Calculated properties

monoclinic TlKO (C2/m); r²SCAN, of the electrons alone, at long wavelengths; optical anisotropy Δn: 0.250; refractive index: 2.167
Cs2RbAlCl6 (Fm-3m); r²SCAN+rVV10; average volume per atom: 30.9 A^3/atom